Computed values

gas-phase dissociation ZrF4(PMe3) → ZrF4 + PMe3 | PBE0-D3(BJ)//ωB97X-D3(BJ) (remark: not checked against measurements) | BDE at 0 K: 0.88 eV
Al3Nb (space group I4/mmm), randomly placed Al vacancies, D022 structure, 3.1 per 100 lattice sites, or 4% of the Al sites, atoms at rest, averaged over directions | LDA + Kubo-Greenwood on PBEsol geometries (remark: not checked against measurements; unreliable and perhaps mostly an artifact, as the method gives even the perfect crystal a sizable resistivity; the host has few or slow carriers, so it may be off severalfold) | electrical resistivity in the T → 0 limit: 153 micro-ohm cm | ratio of residual resistivity ρ$_0$ to defect content: 49 μΩ cm per % of sites
loss of one H atom from adsorbed CH$_3$CCH to the surface, forming CH$_3$CC* and H*, on Si-terminated MoSi$_2$(112) in the tetragonal phase | rev-vdW-DF2 | length of the breaking C-H bond in the transition state: 1.78 angstrom | imaginary frequency of the transition state (magnitude, rigid slab): 834 cm⁻¹ | net charge on the adsorbate at the saddle point (Bader partitioning): -2.15 e | E$_{ZPE}$(TS) − E$_{ZPE}$(IS): -0.16 eV
amorphous SiO2 with 4.1 OH per nm², C atom (in C2F3O2; bonded to 3 F and C) of the adsorbed product of the step OH* + CF3COOH → O2CCF3* + H2O, coverage 0.69 per nm² | r2SCAN on r2SCAN+rVV10 geometries (remark: one small patch, and a learned potential made the glass; the surface is metastable, as it has a lower form; the product may have lower forms) | net Bader charge of the carbon atom in the ground state: 1.93 e | Bader charge on C in the core-hole state, including the charge of the hole: 0.95 e | change in adsorbate Bader electron population from the ground state to the core-hole state (overestimates electron transfer): 0.08